Calculated properties

Task: estimate the optB88-vdW result for the (101̄0) facet of rhombohedral InGeBr₃ in R3̄, #148 (slab thickness = 8.4 Å).
Answer: ionization potential 5.80 eV

Task: estimate the r2SCAN+D3(BJ) result for a neutral missing lithium atom (v_Li) in monoclinic LiCa₂ReO₆ in C2/m, #12 (40 atoms/cell) (remark: doubtful: the moment doesn't fit the electron count, so bands are partly filled on this k-mesh).
Answer: calculated largest eigenvalue gap in the neighborhood of the Fermi level 2.465 eV and calculated HOMO-LUMO energy gap ΔEHL 0.000 eV

Task: estimate the optB88-vdW result for monoclinic V₂Se₃SH₂ in Pm, #6.
Answer: ΔH_mix relative to VSe₂H (R3m) and VS₂H (R3m) 1.621 meV per atom

Task: estimate the PBEsol result for the (100) surface of HgS in P42/mnm (14.3 Å film).
Answer: ionization potential 5.47 eV
Experimentally, HgS (phase not stated) has an ionisation energy of 5.9 eV (photoelectric threshold).

Q: What does r²SCAN give for a (010) film of V3WRu2 (about 13 Å thick ({110} on the underlying cubic axes))?
A: The electron work function is 4.83 eV.

Q: What does r2SCAN+SOC give for antimony incorporated on the tellurium sublattice (Sb_Te) (site 2 of 2) in trigonal Ta₂MoSe₄Te₂ in P3m1, #156 (1 in every 8 substituted) (remark: doubtful: it includes the strain energy of another functional's geometry)?
A: The substitution energy is 1.13 eV.

Q: What does HSE06 give for the (100) facet of orthorhombic RbK₂I₃ in Immm, #71 (slab thickness = 10.0 Å)?
A: The ionization potential is 6.02 eV.

Task: estimate the PBEsol result for monoclinic Pd₃Si₄ in C2/m, #12.
Answer: formation energy per atom -0.41 eV per atom

Task: estimate the PBEsol result for the (010) facet of monoclinic La₂YScO₆ in P2₁/c, #14 (slab thickness = 11.8 Å).
Answer: surface formation energy 1.06 J m-2

Q: What does SCAN give for Ge2SbAsF10 in P1 (remark: doubtful: it includes the strain energy of another functional's geometry)?
A: The ΔH_mix relative to GeSbF₅ (P1) and GeAsF₅ (P1) is 2.779 meV per atom.

Task: estimate the OFR2 result for mercury incorporated on the aluminum sublattice (Hg_Al) (site 6 of 9) in trigonal Pt₄Cu₂Al₉ in P3m1, #156 (1 in every 27 substituted).
Answer: density of states N(E) averaged over approximately EF ± 0.4 eV 0.200 states/eV per atom

Q: What does r2SCAN+SOC give for V8CdIr7 in C2/m (far pair)?
A: The density of states N(E) averaged over approximately EF ± 0.4 eV is 0.876 states/eV per atom.

Task: estimate the r²SCAN result for the (100) surface of IrNi3B2 in C2/m (11.3 Å film).
Answer: electron work function 5.12 eV

Task: estimate the r²SCAN result for Hf substituting for W in TiWCo3Al3 in P-4m2 (1 in 4).
Answer: cell parameter a 3.758 Å, unit-cell edge length c 7.772 Å, average distance from the dopant site to its 12 nearest neighbors 2.717 Å and ΔV_atom/V_atom 1.023 %

Task: estimate the r2SCAN+D3(BJ) result for a freestanding sheet of monoclinic NbSn₃S₈ in C2/m, #12 (number of layers: 2).
Answer: ⟨dNN⟩ 2.514 Å, vertical distance between the top and bottom atoms 9.082 Å and mean interlayer d-spacing 5.897 Å

Q: What does r2SCAN+SOC give for hafnium incorporated on the zirconium sublattice (Hf_Zr) (17-fold site) in hexagonal Zr₅Ga₃O in P6₃/mcm, #193 (1 in every 20 substituted) (remark: doubtful: it includes the strain energy of another functional's geometry)?
A: The substitution energy is 0.27 eV.

Task: estimate the LDA result for a neutral tellurium-on-bismuth antisite (Te_Bi) (8-fold site) in monoclinic BiTeO₄ in Cc, #9 (relative to the pure elements, supercell of 24 atoms) (remark: doubtful: it includes the strain energy of another functional's geometry).
Answer: ΔEf 2.30 eV

Q: What does MACE-MPA-0 (machine-learned potential) give for tin incorporated on the bismuth sublattice (Sn_Bi) in tetragonal La₅Cu₂Bi in I4/mcm, #140 (1 in every 4 substituted)?
A: The substitution energy is 0.21 eV.

Task: estimate the SCAN+rVV10 result for a neutral missing antimony atom (v_Sb) in BaOs₄Sb₁₂ skutterudite (34 atoms/cell).
Answer: density of states N(E) averaged over approximately EF ± 0.4 eV 0.509 states/eV per atom

Q: What does PBEsol give for gold incorporated on the ruthenium sublattice (Au_Ru) in cubic Nb₆RuIn in Pm3̄, #200 (1 in every 4 substituted)?
A: The density of states N(E) averaged over approximately EF ± 0.4 eV is 0.903 states/eV per atom.

Q: What does HSE06 give for the (101̄0) facet of wurtzite cadmium(II) oxide (slab thickness = 12.6 Å)?
A: The ⟨dNN⟩ is 2.141 Å, the z_max − z_min of the slab's atomic positions is 10.42 Å and the shortest nearest-neighbor distance is 2.072 Å.

Q: What does HSE12 give for the (101̄1) facet of hexagonal zirconium monoxide (slab thickness = 10.4 Å) (remark: doubtful: it includes the strain energy of another functional's geometry)?
A: The surface formation energy is 1.69 J m-2.

Task: estimate the r²SCAN result for the (010) facet of orthorhombic TaNb₂Mo₃ in Amm2, #38 (slab thickness = 6.4 Å).
Answer: density of states N(E) averaged over approximately EF ± 0.2 eV 1.219 states/eV per atom

Q: What does r²SCAN give for orthorhombic IrCo₅Al₂ in Amm2, #38?
A: The density of states N(E) averaged over approximately EF ± 0.4 eV is 0.878 states/eV per atom, the spin polarisation of the electronic states near the Fermi level is -68.94 % and the largest local magnetic moment (spin contribution) is 1.810 Bohr magnetons.

Q: What does BLYP give for orthorhombic La₂Pt₄Ga₃Si in C222, #21?
A: The density of states N(E) averaged over approximately EF ± 0.4 eV is 0.534 states/eV per atom.

Task: estimate the HSE06 result for tetragonal Ag₂AlBO₄ in I4̄, #82.
Answer: calculated largest eigenvalue gap in the neighborhood of the Fermi level 2.469 eV and calculated HOMO-LUMO energy gap ΔEHL 2.469 eV

Q: What does BEEF-vdW give for a (110) film of ScHfZn2 (about 9 Å thick, with Zr for the outermost Hf)?
A: The calculated band-gap energy is 0.00 eV.

Q: What does SevenNet-0 (machine-learned potential) give for strontium incorporated on the yttrium sublattice (Sr_Y) (site 1 of 2) in rhombohedral Y₃Sc₄N₇ in R3̄m, #166 (1 in every 9 substituted)?
A: The substitution energy is 2.82 eV.

Task: estimate the PBEsol result for a neutral missing palladium atom (v_Pd) (next to 12 Pd) in cubic RhPd₇ in Fm3̄m, #225 (32-atom supercell, Rh-rich conditions).
Answer: ΔEf 1.35 eV

Q: What does PBEsol give for Al substituting for Cd in MgCdHg2Te4 in P-42m (1 in 4) (remark: doubtful)?
A: The substitution energy is 0.62 eV.

Q: What does OFR2 give for the (112̄0) facet of rhombohedral ordered Mg₀.₂Zn₀.₈S₀.₆Te₀.₄ in R3m, #160 (slab thickness = 4.0 Å)?
A: The conduction band minimum below the vacuum level is 2.96 eV.

Q: What does PBEsol+D3 give for copper incorporated on the magnesium sublattice (Cu_Mg) in cubic rubidium magnesium chloride in Pm3̄m, #221 (1 in every 7 substituted) (remark: doubtful: it includes the strain energy of another functional's geometry)?
A: The substitution energy is 5.11 eV.